Calculated properties

HSE06 gives tetragonal HfO2 in P42/nmc with Zr on 50% of cation sites, dopants filling adjacent cation planes in sequence, normal to b of the polar phase (Hf16Zr16O64 cell at its equilibrium lattice parameters) a pseudocubic short-axis length of 5.066 Å, a b_pc (a_pc ≤ b_pc ≤ c_pc) of 5.066 Å and a longest pseudocubic lattice parameter of 5.194 Å.
r²SCAN + one-dimensional multiphonon theory with HSE06 coupling gives an Ir interstitial defect (Ir_i) in β-silicon nitride (net spin moment: 1 μB for charge -2, 0 μB for charge -3, metastable defect configuration for charge -3) (remark: one charge is never the lowest (negative U); the repulsion is overstated; such values missed their lab check badly, and real capture can be far faster) a direct MPE electron capture cross section at 300 K (initial charge -2) of 2.9e-22 cm².